First-principles data

one Sc atom on free-standing monolayer h-BN with a four-atom hole (one N and its three neighbours) was studied in RPBE on r²SCAN+rVV10 geometries (remark: not checked against measurements; leaving the opening costs more), where its barrier to pass through the sheet from where it lands equals 0.05 eV.
one Ti atom on free-standing monolayer graphene with a V2 defect singly H-terminated at all 4 rim sites was studied in RPBE on r²SCAN+rVV10 geometries (remark: not checked against measurements; leaving the opening costs more), where its barrier to pass through the sheet from where it lands equals 0.44 eV.
Within RPBE on r²SCAN+rVV10 geometries, one Bi atom on free-standing graphene with a four-atom vacancy (one C plus its three nearest neighbours removed) whose 6 rim atoms each carry one H (remark: not checked against measurements) is found to have a barrier to pass through the sheet from where it lands of 1.12 eV and a barrier to pass through the sheet from its deepest site of 1.55 eV.
Within r²SCAN+rVV10, one S atom on free-standing monolayer h-BN with a divacancy (remark: r2SCAN+rVV10 missed the one such barrier measured; bonds of the sheet break open; the top is no saddle, but the path's highest minimum; only between two bound sites, not for getting free; leaving the opening costs more) is found to have a barrier to pass through the sheet from where it lands of 0.00 eV.
Zn adatom on a free-standing 1H-WS2 monolayer containing a single top-layer S vacancy was studied in rev-vdW-DF2 on r²SCAN+rVV10 geometries (remark: not checked against measurements), where its barrier to pass through the sheet from where it lands (from above) equals 5.62 eV and its barrier to pass through the sheet from where it lands (from below) equals 5.72 eV.
Within RPBE on r²SCAN+rVV10 geometries, one strontium atom on an unsupported, defect-free monolayer of 1H-MoS2 (remark: not checked against measurements; assumes that the spin changes freely) is found to have a barrier to pass through the sheet from where it lands of 6.94 eV.
one lead atom on an unsupported, defect-free monolayer of 1H-MoTe2 was studied in r²SCAN+rVV10 (remark: not checked against measurements), where its barrier to pass through the sheet from where it lands equals 3.58 eV.
Within HSE06+rVV10 on r²SCAN+rVV10 geometries, an isolated Ag atom on suspended single-layer h-BN containing a hexavacancy whose 6 edge atoms are each passivated by one H (remark: not checked against measurements) is found to have a barrier to pass through the sheet from where it lands of 1.06 eV.
Within r²SCAN+rVV10, Ir adatom on free-standing 1H-MoS2 monolayer with a θ = 21.8° 5-7 tilt GB featuring Mo-Mo bonds (remark: not checked against measurements; assumes that the spin changes freely; leaving the opening costs more) is found to have a barrier to pass through the sheet from where it lands of 1.11 eV and a barrier to pass through the sheet from its deepest site of 1.19 eV.
Within rev-vdW-DF2 on r²SCAN+rVV10 geometries, single Ta atom on free-standing monolayer 1H-WS2 with a V_WS3 vacancy complex (one W and three neighbouring S, cut from the upper face) (remark: not checked against measurements; leaving the opening costs more) is found to have a barrier to pass through the sheet from where it lands (from above) of 0.00 eV and a barrier to pass through the sheet from where it lands (from below) of 0.98 eV.
Cs adatom on porous free-standing graphene lacking one six-atom ring, with 6 in-plane N atoms taking the place of the rim atoms was studied in rev-vdW-DF2 on r²SCAN+rVV10 geometries (remark: not checked against measurements; leaving the opening costs more), where its barrier to pass through the sheet from where it lands equals 0.59 eV.
Within HSE06+rVV10 on r²SCAN+rVV10 geometries, lone Ti atom on a one-layer-thick, defect-free h-BN membrane without a substrate (remark: not checked against measurements; assumes that the spin changes freely) is found to have a barrier to pass through the sheet from where it lands of 5.10 eV.